First-principles data

Formula; Case; Method; Remark; Result
fluorinated α-Al2O3(0001), with 15.3 bridging F per nm², then modified (O replaced by 2 F: 0.7 per nm²); recoil ejection of AlF from the surface, kick along the outward normal to the group AlF as a whole, which has 3 Al-F bonds to the surface and whose Al lies 1.63 Å below the highest atom, 1.37 nm² cell at 0 K, one trajectory after a recoil of 17.78 eV, the departing fragment being the kicked atoms with any ligands that hung on them, less any that have broken away; r²SCAN molecular dynamics; -; "sum of the atomic-sphere magnetic moments of the departing fragment at 77.67 fs 0.36 Bohr magnetons; sum of the atomic-sphere magnetic moments of the departing fragment at 104.21 fs 0.17 Bohr magnetons"
O-modified Ge(100) (3.1 O atoms/nm² added to the clean p(2×2) buckled-dimer surface); recoil ejection of Ge from the surface, kick along the outward normal to the Ge atom, which has 1 Ge-Ge and 3 Ge-O bonds to the surface and is outermost, 1.28 nm² cell at 0 K, one trajectory after a recoil of 4.322 eV, the departing fragment being the kicked atoms with any ligands that hung on them, less any that have broken away; r²SCAN molecular dynamics; may be off, as the trajectory didn't conserve energy well; "sum of the atomic-sphere magnetic moments of the departing fragment at 16.39 fs 0.00 Bohr magnetons; sum of the atomic-sphere magnetic moments of the departing fragment at 34.39 fs 0.00 Bohr magnetons; sum of the atomic-sphere magnetic moments of the departing fragment at 58.39 fs 0.00 Bohr magnetons; sum of the atomic-sphere magnetic moments of the departing fragment at 88.39 fs 0.00 Bohr magnetons; sum of the atomic-sphere magnetic moments of the departing fragment at 124.39 fs 0.00 Bohr magnetons; sum of the atomic-sphere magnetic moments of the departing fragment at 169.39 fs 0.00 Bohr magnetons"
hydroxylated monoclinic HfO2(001), with 7.6 bridging OH per nm², then modified (OH replaced by F: 0.9 per nm²); recoil ejection of HfF from the surface, Hf at z_top − 1.75 Å (z_top = highest atom), HfF kicked as one unit along the outward normal with its shared ligands, bonded to the surface via 5 Hf-O and 1 F-Hf, A = 1.06 nm², T = 0 K, 17.99 eV recoil, single trajectory, fragment = kicked atoms + ligands that went with them − any that came off; r²SCAN molecular dynamics; may be off, as the trajectory didn't conserve energy well; "sum of the atomic-sphere magnetic moments of the departing fragment at 13.3 fs 0.00 Bohr magnetons; sum of the atomic-sphere magnetic moments of the departing fragment at 26.8 fs 0.00 Bohr magnetons; sum of the atomic-sphere magnetic moments of the departing fragment at 41.8 fs 0.00 Bohr magnetons; sum of the atomic-sphere magnetic moments of the departing fragment at 58.3 fs 0.00 Bohr magnetons; sum of the atomic-sphere magnetic moments of the departing fragment at 79.3 fs 0.00 Bohr magnetons; sum of the atomic-sphere magnetic moments of the departing fragment at 104.8 fs 0.00 Bohr magnetons"
OH/H-terminated Si0.5Ge0.5(100), OH on dimer Si and H on dimer Ge, on alternate sides of the row; recoil ejection of GeH from the surface, kick along the outward normal to the group GeH as a whole, which has 1 Ge-Ge and 2 Ge-Si bonds to the surface and whose Ge lies 2.12 Å below the highest atom, 1.22 nm² cell at 0 K, one trajectory after a recoil of 8.166 eV, the departing fragment being the kicked atoms with any ligands that hung on them, less any that have broken away; r²SCAN molecular dynamics; -; "sum of the atomic-sphere magnetic moments of the departing fragment at 144.74 fs 0.74 Bohr magnetons; sum of the atomic-sphere magnetic moments of the departing fragment at 182.16 fs 0.76 Bohr magnetons"